Task: estimate the r²SCAN result for the (11-1) surface of Li14Mg4Cd2ZnSi7Te28 (Cm).
Answer: surface energy 0.25 J/m2